{"compound": "NH2/NH-terminated amorphous Si3N4 (4.3 NH2/nm², 4.3 NH/nm²)", "system": "reaction [C7H5O2]* + MoCl5 → Cl* + [C7H5O2]MoCl4 at a full inhibitor layer of benzoic acid (bound by PhCOOH + NH2* → C7H5O2* + NH3; 4.3 per nm²), less one molecule per cell,, A = 1.16 nm², P = 10 Pa", "method": "transition-state theory on rev-vdW-DF2//r²SCAN+rVV10", "remark": "not checked against measurements; its edge-sharing tetrahedra may be unusually reactive; one patch of a glass that a learned potential made; the slab has a lower form; with estimated vibrations", "lg(r_net / s⁻¹) per site, competing pathways excluded, T = 250 °C": -17.5, "lg(r_net / s⁻¹) per site, competing pathways excluded, T = 400 °C": -14.1, "lg(r_net / s⁻¹) per site, competing pathways excluded, T = 550 °C": -11.8}
{"compound": "a-Al2O3 with a surface OH coverage of 7.2 per nm²", "system": "reaction HfCp(OMe)3 → Hf(C5H5)(OMe)2* + OMe* (HfCp(OMe)3 = (cyclopentadienyl)trimethoxohafnium), A = 1.11 nm², P = 10 Pa", "method": "transition-state theory on ωB97M-V//r²SCAN+rVV10", "remark": "r2SCAN+rVV10 missed its lab check on sticking probabilities; a lower path may exist; crowded by its periodic images; one patch of a glass that a learned potential made; the product can fall back, so it assumes a further step that takes 1 s; the slab has a lower form; with estimated vibrations", "lg(r_net / s⁻¹) per site, competing pathways excluded, T = 150 °C": -1.3, "lg(r_net / s⁻¹) per site, competing pathways excluded, T = 250 °C": -1.2, "lg(r_net / s⁻¹) per site, competing pathways excluded, T = 350 °C": -3.5, "lg(r_net / s⁻¹) per site, competing pathways excluded, T = 450 °C": -5.6}
{"compound": "model SiOCH: methylated a-SiO2, 2.8 Si-CH3 nm⁻², 1.4 OH nm⁻²", "system": "reaction O-H* + Ru(acac)2(CO)2 → O-Ru(acac)(CO)2* + Hacac (Ru(acac)2(CO)2 = bis(acetylacetonato)dicarbonylruthenium) at a full inhibitor layer of bis(dimethylamino)dimethylsilane (bound by SiMe2(NMe2)2 + H* → SiC4H12N* + C2H7N; 0.7 per nm²), A = 1.45 nm², P = 10 Pa", "method": "transition-state theory on ωB97M-V//r²SCAN+rVV10", "remark": "not checked against measurements; from a constrained structure, not a true saddle; one patch of a glass that a learned potential made; the slab may have a lower form; with estimated vibrations", "lg(r_net / s⁻¹) per site, competing pathways excluded, T = 150 °C": -15.3, "lg(r_net / s⁻¹) per site, competing pathways excluded, T = 250 °C": -11.9, "lg(r_net / s⁻¹) per site, competing pathways excluded, T = 350 °C": -9.6}
{"compound": "a-HfO2 with a surface OH coverage of 6.7 per nm²", "system": "reaction BuPO3H2 → PC4H10O3* + H* (BuPO3H2 = butylphosphonic acid), A = 1.19 nm², P = 10 Pa", "method": "transition-state theory on rev-vdW-DF2//r²SCAN+rVV10", "remark": "this method missed its lab check on sticking probabilities; no saddle was found; one patch of a glass that a learned potential made; the product can fall back, so it assumes a further step that takes 1 s", "lg(r_net / s⁻¹) per site, competing pathways excluded, T = 150 °C": 4.3, "lg(r_net / s⁻¹) per site, competing pathways excluded, T = 250 °C": 2.2, "lg(r_net / s⁻¹) per site, competing pathways excluded, T = 350 °C": -1.0, "lg(r_net / s⁻¹) per site, competing pathways excluded, T = 450 °C": -3.3}